Computed values

Compound; Symmetry; Functional; Density of states at the Fermi level [per eV per atom]
SrIrIn6; Pmma, no. 51; DFT-r2SCAN; 0.26
Sc2Cr3Si4; P21/c, no. 14; DFT-r2SCAN; 0.19
La6Sb2TeSe3; C2/m, no. 12; r2SCAN+rVV10; 0.44
Nb2PdPt6; C2/m; DFT-r2SCAN; 0.51
La4PdPt2; C2/m, no. 12; DFT-r2SCAN; 0.62
Y2CoNiGe4; Amm2, no. 38; DFT-r2SCAN; 0.44
Zr3FeB7; Cmcm, no. 63; DFT-r2SCAN; 0.27
Ti2Co3Sn; P-3m1, no. 164; DFT-r2SCAN; 0.26